First-principles data

Formula, System, Functional, Remark, "Computed band gap (of a single domain, on the supercell's k-mesh) [eV]", "Computed band gap (with the walls, on the supercell's k-mesh) [eV]", Valence band maximum referenced to the monodomain VBM [eV], CBO relative to a single domain [eV]
the 180° domain wall on (21-30) in wurtzite CdSe, "an IDB* with a kink every 2½ cells, whose step moves those kinks, at -3% biaxial strain across the polar axis", r2SCAN+rVV10, not checked against measurements; small changes of the gap are unreliable, 1.0, 1.0, 0.01, 0.05